DFT results

According to PBE0-D3(BJ)//ωB97X-D3(BJ), gaseous WClBr2 (name: dibromochlorotungsten) (remark: not checked against measurements; a ground state's spin is unsure) has an adiabatic ionization energy (AIE) of 8.03 eV.